Task: estimate the r²SCAN result for ordered Sn0.1Si0.4Ge0.5 (I-4, No. 82) (ε_[001] = -1.6%, uniaxial).
Answer: mean atomic volume 22.4 Å³ per atom

Q: What does optB88-vdW give for ordered MoS0.5Se0.75Te0.75 (P3m1, No. 156) (remark: doubtful: it includes the strain energy of another functional's geometry)?
A: The formation energy per atom is -0.51 eV/atom.

Q: What does SevenNet-0 (machine-learned potential) give for HfPd5 (F-43m, No. 216) (remark: without LO-TO splitting)?
A: The top zone-centre optical mode is 341 cm-1.

Q: What does PBE give for a 2D form of Fe2PbGeI2?
A: The formation energy per atom is 0.19 eV/atom.